YOCl (space group P4/nmm), (101) surface, 9.9 Å film by HSE06@PBE -> calculated smallest direct gap 5.895 eV
tavorite LiHFePO₅, neutral V_O (site 1 of 5), cell size N_atoms = 36 by DFT (PBE) (remark: not the ground state; doubtful) -> calculated widest gap near the Fermi level 0.330 eV, calculated gap between filled and empty levels 0.189 eV
lead silicide PbSi₉ (space group #160), (112̄0)-oriented surface, 7.9 Å slab by DFT-LDA (remark: doubtful: it includes the strain energy of another functional's geometry) -> surface energy 1.31 J/m²
Li-Mg compound Li₃Mg₂ (space group #12), (010)-oriented surface, 9.6 Å slab by DFT (PBE) -> density of states within about 0.2 eV of the Fermi level 0.489 states/eV per atom
Ga3Al2InN6 (space group P31m) by SevenNet-l3i5 (machine-learned potential) -> volume 11.9 Å³ per atom
ordered NiGe₀.₅Si₀.₅(010) surface (space group #26), 11.5 Å slab by r2SCAN meta-GGA -> density of states within about 0.2 eV of the Fermi level 0.487 states/eV per atom
hafnium zirconium tantalum sulfide HfZr₂TaS₈, Sc_Zr (site 1 of 2) in a sheet, site fraction 1/4 by DFT (PBE) -> density of states within about 0.4 eV of the Fermi level 0.190 states/eV per atom
ordered CuIn₀.₅Al₀.₅O₂ (space group #10), neutral V_Cu (site 2 of 2), relative to the pure elements, supercell of 32 atoms by vdW-DF -> defect formation energy 1.45 eV
Ta₂WNb₂MoC₃N₃ (space group #8) by WC -> density of states within about 0.4 eV of the Fermi level 0.306 states/eV per atom
ordered Hf₀.₂₅Ti₀.₇₅O₂ (space group #65) by HSEsol -> calculated band gap 3.34 eV
zirconium telluride ZrTe₂ (space group #164), I_Te, 12.5% I doping, +1% biaxial strain in the (0001) plane by PBE+D3(BJ) -> density of states within about 0.4 eV of the Fermi level 0.400 states/eV per atom
alpha-cristobalite SiO₂(100) surface (space group #96), 7.5 Å slab by r2SCAN meta-GGA -> electron affinity 1.76 eV [observed: SiO2 (amorphous): electron affinity = 0.9 eV (298 K)]
KMg₂Zn₂AsO₃ (space group #38) by HSE06 hybrid DFT -> calculated band gap 1.37 eV
Cd4TeSe2S (space group P-42m) by PET-OMAD-S (machine-learned potential) -> shear modulus (Hill average) 14.81 GPa, Young's modulus (Hill average) 40.43 GPa, elastic constant C11 61.75 GPa, elastic constant C12 43.71 GPa, elastic constant C13 44.38 GPa, elastic constant C33 61.56 GPa
B2 ScRu (space group Pm-3m), (110) surface, 11.3 Å film by DFT (PBEsol) -> work function 3.76 eV
ordered GeS₀.₅Se₁.₅, neutral V_Se (site 3 of 3) in a sheet, relative to the pure elements, supercell of 36 atoms by PBE+D3 (remark: doubtful: it includes the strain energy of another functional's geometry) -> defect formation energy -0.08 eV